Q: What does DFT-r2SCAN give for La2RhAu (space group R-3m, rhombohedral)?
A: The plasma frequency is 3.67 eV, the rms Fermi velocity is 5.43 ×10⁵ m/s, the resistivity times mean free path is 21.2 ×10⁻¹⁶ Ω m², the lowest plasma frequency is 3.37 eV, the highest plasma frequency is 4.20 eV and the resistivity times mean free path along best axis is 16.3 ×10⁻¹⁶ Ω m².

Q: What does DFT-r2SCAN give for FeNi2 (space group C2/m)?
A: The plasma frequency is 6.43 eV, the rms Fermi velocity is 4.76 ×10⁵ m/s, the resistivity times mean free path is 7.50 ×10⁻¹⁶ Ω m², the lowest plasma frequency is 5.63 eV, the highest plasma frequency is 7.62 eV and the resistivity times mean free path along best axis is 4.34 ×10⁻¹⁶ Ω m².

Q: What does DFT-r2SCAN give for WIr2 (space group Pnma, orthorhombic)?
A: The plasma frequency is 2.85 eV, the rms Fermi velocity is 4.32 ×10⁵ m/s, the resistivity times mean free path is 30.5 ×10⁻¹⁶ Ω m², the lowest plasma frequency is 2.60 eV, the highest plasma frequency is 3.27 eV and the resistivity times mean free path along best axis is 23.4 ×10⁻¹⁶ Ω m².

Q: What does DFT-r2SCAN give for La3Cu4As4O2 (space group I4/mmm, tetragonal)?
A: The plasma frequency is 2.55 eV, the rms Fermi velocity is 4.68 ×10⁵ m/s, the resistivity times mean free path is 38.2 ×10⁻¹⁶ Ω m², the lowest plasma frequency is 0.57 eV, the highest plasma frequency is 3.10 eV and the resistivity times mean free path along best axis is 26.2 ×10⁻¹⁶ Ω m².

Q: What does DFT-r2SCAN give for LaNiRh (space group P-6m2, hexagonal)?
A: The plasma frequency is 2.10 eV, the rms Fermi velocity is 4.18 ×10⁵ m/s, the resistivity times mean free path is 49.5 ×10⁻¹⁶ Ω m², the lowest plasma frequency is 2.00 eV, the highest plasma frequency is 2.28 eV and the resistivity times mean free path along best axis is 49.0 ×10⁻¹⁶ Ω m².

Q: What does DFT-r2SCAN give for NdMg2Ni9 (space group R-3m, rhombohedral)?
A: The plasma frequency is 3.28 eV, the rms Fermi velocity is 2.85 ×10⁵ m/s, the resistivity times mean free path is 14.9 ×10⁻¹⁶ Ω m², the lowest plasma frequency is 2.97 eV, the highest plasma frequency is 3.43 eV and the resistivity times mean free path along best axis is 13.9 ×10⁻¹⁶ Ω m².

Task: estimate the DFT-r2SCAN result for Ti6PdIn (space group Pm-3, cubic).
Answer: plasma frequency 2.00 eV, rms Fermi velocity 1.63 ×10⁵ m/s and resistivity times mean free path 21.5 ×10⁻¹⁶ Ω m²

Task: estimate the DFT-r2SCAN result for Y2RhAuAl4 (space group Amm2).
Answer: plasma frequency 3.68 eV, rms Fermi velocity 5.14 ×10⁵ m/s, resistivity times mean free path 20.3 ×10⁻¹⁶ Ω m², lowest plasma frequency 2.48 eV, highest plasma frequency 4.79 eV and resistivity times mean free path along best axis 12.4 ×10⁻¹⁶ Ω m²